Computed values

With DFT (r2SCAN), we obtain for VMnS3 (P2_1/m, #11) a heat of formation of -1.04 eV/atom.